Simulation summary

V3Cr2Au (P4/mmm)
functional: DFT-r2SCAN
electric field gradient Vzz at Cr: 1.62 ×10²¹ V/m²
EFG asymmetry (Cr): 0.00
magnitude of e²qQ/h at the Cr site: 5.86 MHz
highest nuclear quadrupole resonance frequency of chromium: 2.93 MHz

SiOF2 (Pnna)
functional: r2SCAN+rVV10
electric field gradient Vzz at Si: 1.22 ×10²¹ V/m²
EFG asymmetry (Si): 0.92
electric field gradient Vzz at O: 8.59 ×10²¹ V/m²
EFG asymmetry (O): 0.44
magnitude of e²qQ/h at the O site: 5.32 MHz
highest nuclear quadrupole resonance frequency of oxygen: 1.54 MHz

Zr4Ti3 (P63/m)
functional: DFT-r2SCAN
electric field gradient Vzz at Ti: -1.87 ×10²¹ V/m²
EFG asymmetry (Ti): 0.50
magnitude of e²qQ/h at the Ti site: 11.1 MHz
highest nuclear quadrupole resonance frequency of titanium: 2.33 MHz

LaNiRhSnP (P4/nmm)
functional: DFT-r2SCAN
electric field gradient Vzz at P: -0.08 ×10²¹ V/m²
EFG asymmetry (P): 0.00

VCo2Pd (R-3m)
functional: DFT-r2SCAN
electric field gradient Vzz at Co: -1.73 ×10²¹ V/m²
EFG asymmetry (Co): 0.15
magnitude of e²qQ/h at the Co site: 17.6 MHz
highest nuclear quadrupole resonance frequency of cobalt: 3.76 MHz
electric field gradient Vzz at Pd: -6.03 ×10²¹ V/m²
EFG asymmetry (Pd): 0.42

Na2CuV2O4F6·2H2O (P21/c)
functional: r2SCAN+U
electric field gradient Vzz at Na: 0.56 ×10²¹ V/m²
EFG asymmetry (Na): 0.73
magnitude of e²qQ/h at the Na site: 1.42 MHz
highest nuclear quadrupole resonance frequency of sodium: 0.768 MHz
electric field gradient Vzz at Cu: -21.2 ×10²¹ V/m²
EFG asymmetry (Cu): 0.50

Ba2CaAu4Ga3 (P-4m2)
functional: DFT-r2SCAN
electric field gradient Vzz at Ba: 4.19 ×10²¹ V/m²
EFG asymmetry (Ba): 0.96
magnitude of e²qQ/h at the Ba site: 23.9 MHz
highest nuclear quadrupole resonance frequency of barium: 13.7 MHz
electric field gradient Vzz at Ca: 2.74 ×10²¹ V/m²
EFG asymmetry (Ca): 0.00

IrAsP (P21/c)
functional: DFT-r2SCAN
electric field gradient Vzz at As: 8.07 ×10²¹ V/m²
EFG asymmetry (As): 0.83
magnitude of e²qQ/h at the As site: 60.7 MHz
highest nuclear quadrupole resonance frequency of arsenic: 33.6 MHz
electric field gradient Vzz at P: -5.69 ×10²¹ V/m²
EFG asymmetry (P): 0.29

Pd8AsP2 (C2/m)
functional: DFT-r2SCAN
electric field gradient Vzz at As: 7.54 ×10²¹ V/m²
EFG asymmetry (As): 0.11
magnitude of e²qQ/h at the As site: 56.7 MHz
highest nuclear quadrupole resonance frequency of arsenic: 28.4 MHz
electric field gradient Vzz at P: 2.43 ×10²¹ V/m²
EFG asymmetry (P): 0.33

Ba4SnTeI2 (P2/m)
functional: r2SCAN+rVV10
electric field gradient Vzz at Sn: 3.80 ×10²¹ V/m²
EFG asymmetry (Sn): 0.17
electric field gradient Vzz at Te: -4.68 ×10²¹ V/m²
EFG asymmetry (Te): 0.86

Cs2ThI2Br4 (I4/mmm)
functional: r2SCAN+rVV10
electric field gradient Vzz at Cs: 1.36 ×10²¹ V/m²
EFG asymmetry (Cs): 0.00
magnitude of e²qQ/h at the Cs site: 0.113 MHz
highest nuclear quadrupole resonance frequency of cesium: 0.024 MHz
electric field gradient Vzz at Th: 13.7 ×10²¹ V/m²
EFG asymmetry (Th): 0.00

Y2GaTe (Cmcm)
functional: r2SCAN+rVV10
electric field gradient Vzz at Ga: -3.93 ×10²¹ V/m²
EFG asymmetry (Ga): 0.83
magnitude of e²qQ/h at the Ga site: 16.3 MHz
highest nuclear quadrupole resonance frequency of gallium: 9.01 MHz
electric field gradient Vzz at Te: -1.38 ×10²¹ V/m²
EFG asymmetry (Te): 0.18

C20H32CdN4O6S2 (P-1)
functional: r2SCAN+rVV10
electric field gradient Vzz at Cd: 14.6 ×10²¹ V/m²
EFG asymmetry (Cd): 0.64
electric field gradient Vzz at S: 0.92 ×10²¹ V/m²
EFG asymmetry (S): 0.51
magnitude of e²qQ/h at the S site: 1.55 MHz
highest nuclear quadrupole resonance frequency of sulfur: 0.809 MHz

C14H15ClHg2I2N2OS (P-1)
functional: r2SCAN+rVV10
electric field gradient Vzz at O: 16.4 ×10²¹ V/m²
EFG asymmetry (O): 0.28
magnitude of e²qQ/h at the O site: 10.1 MHz
highest nuclear quadrupole resonance frequency of oxygen: 2.99 MHz
electric field gradient Vzz at S: -19.4 ×10²¹ V/m²
EFG asymmetry (S): 0.32

YSc3 (P63/mmc)
functional: DFT-r2SCAN
electric field gradient Vzz at Y: 0.54 ×10²¹ V/m²
EFG asymmetry (Y): 0.00
electric field gradient Vzz at Sc: -0.10 ×10²¹ V/m²
EFG asymmetry (Sc): 0.91
magnitude of e²qQ/h at the Sc site: 0.534 MHz
highest nuclear quadrupole resonance frequency of scandium: 0.104 MHz

Tl3Sr2PaSe6 (C2/m)
functional: r2SCAN+rVV10
electric field gradient Vzz at Sr: 2.07 ×10²¹ V/m²
EFG asymmetry (Sr): 0.44
magnitude of e²qQ/h at the Sr site: 15.2 MHz
highest nuclear quadrupole resonance frequency of strontium: 2.50 MHz
electric field gradient Vzz at Pa: 4.76 ×10²¹ V/m²
EFG asymmetry (Pa): 0.26

Ti8RhPd3 (P4/mmm)
functional: DFT-r2SCAN
electric field gradient Vzz at Rh: -3.32 ×10²¹ V/m²
EFG asymmetry (Rh): 0.00

Hf2ZrBi (P4/mmm)
functional: DFT-r2SCAN
electric field gradient Vzz at Hf: -7.62 ×10²¹ V/m²
EFG asymmetry (Hf): 0.00
magnitude of e²qQ/h at the Hf site: 621 MHz
highest nuclear quadrupole resonance frequency of hafnium: 133 MHz
electric field gradient Vzz at Zr: 13.1 ×10²¹ V/m²
EFG asymmetry (Zr): 0.00

Ti6Sn2O (I4/mmm)
functional: DFT-r2SCAN
electric field gradient Vzz at Sn: 1.10 ×10²¹ V/m²
EFG asymmetry (Sn): 0.00
electric field gradient Vzz at O: 0.45 ×10²¹ V/m²
EFG asymmetry (O): 0.00
magnitude of e²qQ/h at the O site: 0.281 MHz
highest nuclear quadrupole resonance frequency of oxygen: 0.084 MHz

Ti3VO8 (C222)
functional: r2SCAN+U
electric field gradient Vzz at V: 6.48 ×10²¹ V/m²
EFG asymmetry (V): 0.08
magnitude of e²qQ/h at the V site: 8.14 MHz
highest nuclear quadrupole resonance frequency of vanadium: 1.74 MHz

LiBaGaSb2 (I-4m2)
functional: r2SCAN+rVV10
electric field gradient Vzz at Li: -0.063 ×10²¹ V/m²
EFG asymmetry (Li): 0.00
magnitude of e²qQ/h at the Li site: 0.061 MHz
highest nuclear quadrupole resonance frequency of lithium: 0.030 MHz
electric field gradient Vzz at Ba: 0.53 ×10²¹ V/m²
EFG asymmetry (Ba): 0.00

CsKCuAs (P21/m)
functional: r2SCAN+rVV10
electric field gradient Vzz at As: 1.54 ×10²¹ V/m²
EFG asymmetry (As): 0.64
magnitude of e²qQ/h at the As site: 11.6 MHz
highest nuclear quadrupole resonance frequency of arsenic: 6.19 MHz

Na4MgGe2S6 (C2)
functional: DFT-r2SCAN
electric field gradient Vzz at Mg: -0.173 ×10²¹ V/m²
EFG asymmetry (Mg): 0.12
magnitude of e²qQ/h at the Mg site: 0.833 MHz
highest nuclear quadrupole resonance frequency of magnesium: 0.249 MHz
electric field gradient Vzz at Ge: -6.07 ×10²¹ V/m²
EFG asymmetry (Ge): 0.11

Ni9GaSb2 (P4/mmm)
functional: DFT-r2SCAN
electric field gradient Vzz at Ga: -0.14 ×10²¹ V/m²
EFG asymmetry (Ga): 0.00
magnitude of e²qQ/h at the Ga site: 0.570 MHz
highest nuclear quadrupole resonance frequency of gallium: 0.285 MHz
electric field gradient Vzz at Sb: 1.76 ×10²¹ V/m²
EFG asymmetry (Sb): 0.00

C12H20Cl2CuN4O12 (P-1)
functional: r2SCAN+rVV10
electric field gradient Vzz at Cu: -9.61 ×10²¹ V/m²
EFG asymmetry (Cu): 0.04
magnitude of e²qQ/h at the Cu site: 51.1 MHz
highest nuclear quadrupole resonance frequency of copper: 25.6 MHz
electric field gradient Vzz at Cl: 0.76 ×10²¹ V/m²
EFG asymmetry (Cl): 0.19

Co2Mn3S8 (C2/m)
functional: DFT-r2SCAN
electric field gradient Vzz at Co: 1.43 ×10²¹ V/m²
EFG asymmetry (Co): 0.08
magnitude of e²qQ/h at the Co site: 14.5 MHz
highest nuclear quadrupole resonance frequency of cobalt: 3.10 MHz

ScMg14In (P4/mmm)
functional: DFT-r2SCAN
electric field gradient Vzz at Sc: 0.72 ×10²¹ V/m²
EFG asymmetry (Sc): 0.00
magnitude of e²qQ/h at the Sc site: 3.84 MHz
highest nuclear quadrupole resonance frequency of scandium: 0.822 MHz
electric field gradient Vzz at In: -1.10 ×10²¹ V/m²
EFG asymmetry (In): 0.00

ordered Sr0.375Ca0.625Te (R-3m)
functional: r2SCAN+rVV10
electric field gradient Vzz at Sr: -0.28 ×10²¹ V/m²
EFG asymmetry (Sr): 0.83
magnitude of e²qQ/h at the Sr site: 2.08 MHz
highest nuclear quadrupole resonance frequency of strontium: 0.327 MHz

Y2Pd4InSn (P-3m1)
functional: DFT-r2SCAN
electric field gradient Vzz at Sn: 14.4 ×10²¹ V/m²
EFG asymmetry (Sn): 0.00

Hf2Ti3Sn (Fmmm)
functional: DFT-r2SCAN
electric field gradient Vzz at Sn: 10.1 ×10²¹ V/m²
EFG asymmetry (Sn): 0.13

K2VBr4Cl2 (C2/m)
functional: r2SCAN+U+rVV10
electric field gradient Vzz at Cl: 8.77 ×10²¹ V/m²
EFG asymmetry (Cl): 0.04
magnitude of e²qQ/h at the Cl site: 17.3 MHz
highest nuclear quadrupole resonance frequency of chlorine: 8.66 MHz

Ba4Sn2F (I4/mmm)
functional: DFT-r2SCAN
electric field gradient Vzz at Sn: -2.69 ×10²¹ V/m²
EFG asymmetry (Sn): 0.00
electric field gradient Vzz at F: 0.61 ×10²¹ V/m²
EFG asymmetry (F): 0.00